{"formula": "CoF2 (110) [P4_2/mnm] on a Cu2HgSiS4 (110) [Pmn2_1] substrate", "xc": "r2SCAN+rVV10", "work of separation [J/m²]": 0.382, "shortest distance across [Å]": 2.06, "interface dipole [eV]": 0.167}
{"formula": "Cu2GeS3 (010) [Cc] on a LiC (101) [Immm] substrate, fit 2", "xc": "r2SCAN+rVV10", "work of separation [J/m²]": 0.564, "shortest distance across [Å]": 1.95, "interface dipole [eV]": 1.35}
{"formula": "NiSi (001) [Pnma] on a CaMg2As2 (10-11) [P-3m1] substrate", "xc": "r2SCAN+rVV10", "remark": "this method failed a lab check: work of separation", "work of separation [J/m²]": 1.09}
{"formula": "RbSmO2 (0001) [R-3m] on a CuGaS2 (101) [I-42d] substrate, fit 2", "xc": "r2SCAN+rVV10", "work of separation [J/m²]": 0.200, "shortest distance across [Å]": 3.26, "interface dipole [eV]": -2.22}
{"formula": "TaS2 (0001) [P6_3/mmc] on a TiAlN2 (001) [P4/mmm] [rock salt (100)] substrate", "xc": "r2SCAN+rVV10", "work of separation [J/m²]": 2.33, "shortest distance across [Å]": 2.47, "contact potential [eV]": 4.50}
{"formula": "Fm-3m Al(100) on I41/a NbO2(101), fit 2", "xc": "r2SCAN+rVV10", "remark": "this method failed a lab check: work of separation", "work of separation [J/m²]": 1.36}
{"formula": "CaMoO4 (112) [I4_1/a] on an AgYTe2 (100) [P-42_1m] substrate, fit 2", "xc": "r2SCAN+rVV10", "work of separation [J/m²]": 0.729, "shortest distance across [Å]": 2.23, "interface dipole [eV]": -1.16}
{"formula": "Ti3Se4 (10-10) [P6_3/m] on a TiPtGe (110) [F-43m] substrate", "xc": "r2SCAN+rVV10", "remark": "this method failed a lab check: work of separation", "work of separation [J/m²]": 1.78}